Calculated properties

LaRhGeF in P4/nmm
functional: r2SCAN
nearest neighbours (Rh–Ge): 2.46 Å
nearest neighbours (La–F): 2.59 Å